Calculated properties

With HSE06-D3(BJ), we obtain for the band of the bend of OH bonded to Si (the higher in wavenumber of 2 such; one mode per cell) at the reacting site after the step O-HfBr3* + NH3 → O-HfBr2(NH2)* + HBr (earlier: HfBr4 binds at O-H and loses Br as HBr) on (101) surface of α-cristobalite SiO<sub>2</sub> with 4.9 Q³ silanols/nm² (1.6 nm² supercell) (remark: not checked against measurements; the product may have lower forms) an IR intensity per cell with the field normal to the surface of 21 km/mol.